Computed values

VK2SeS2 (P-1)
functional: r2SCAN with spin–orbit coupling
valence spin splitting: 0.00 meV
valence spin splitting coefficient α: 0.00 eV Å
conduction spin splitting: 0.00 meV
conduction spin splitting coefficient α: 0.00 eV Å